Computed values

Task: estimate the r2SCAN result for an O atom (bonded to 4 In; 2.82 Å from the defect) at an O vacancy holding one H (charge -1; as H on metal; the missing O was bonded to 3 In; nearest metals In at 1.5 Å, In at 2.1 Å, In at 2.4 Å, Zn at 2.4 Å and In at 3.6 Å) in amorphous In-Zn-O with In:Zn = 2:1 (remark: not checked against measurements; a learned potential made the glass; it may ionize in a larger cell; metals trap two of the electrons, and in HSE06 such forms are almost never as stable as charge +1; includes a lasting rearrangement of the glass; without the cell's charged background, about 0.2 eV higher per unit of positive charge; with the core hole its sign may differ).
Answer: initial-state oxygen 1s core-electron binding energy minus its mean value in the film without defects -0.27 eV and O 1s BE shift (initial state only, same atom, defective minus pristine) -0.40 eV

Task: estimate the binary-encounter-Bethe (BEB) theory on Hartree-Fock orbitals with an ωB97M-V threshold result for gaseous SeCl(SH) (name: chloro(sulfanyl)selenium) (remark: not checked against measurements).
Answer: σ_max (total electron-impact ionization) 11.0 Å² and energy of the electron-impact ionisation cross-section maximum 64 eV